Computed values

At the optB88-vdW//rev-vdW-DF2 level, atomic O on acac-precovered Ir(211) (1.6 acac/nm²) (1.82 nm² cell, acac: acetylacetonate) (remark: the same calculation in rev-vdW-DF2 missed its lab check on clean surfaces; the layer has a lower arrangement that the search missed; the search may have missed a lower arrangement of the layer) shows an energy of formation from H<sub>2</sub>O(g) and H<sub>2</sub>(g) of -0.20 eV.
At the r2SCAN+rVV10//rev-vdW-DF2 level, NH<sub>2</sub> on Rh(111) with 1.9 preadsorbed MeCp ligands per nm² (supercell area of 1.57 nm²) (remark: the same calculation in rev-vdW-DF2 missed its lab check on clean surfaces; the slab's lower magnetic state isn't used) shows an energy of formation from NH<sub>3</sub>(g) and H<sub>2</sub>(g) of -0.37 eV.
At the HSE06 level, C on Si's site near the interface of SiO2 on the polar faces of 4H-SiC (model 3) (1.6 Å into the 4H-SiC from interface 2, the C face, (000-1), of 4H-SiC against SiO2, at a site bonded to 4 C, Fermi level at the VBM of 4H-SiC, against graphite and Si) (remark: one site in one model; not checked against measurements) shows a ΔE<sub>f</sub>, charge state +2 of 1.39 eV, a ΔE<sub>f</sub>, charge state +1 of 1.54 eV, a ΔE<sub>f</sub>, charge state 0 of 1.68 eV and a ΔE<sub>f</sub>, charge state -1 of 5.51 eV.